Simulation summary

With PBE+U, we obtain for Gd6Rh4Te15 (C2/m) a formation energy per atom of -1.1 eV per atom.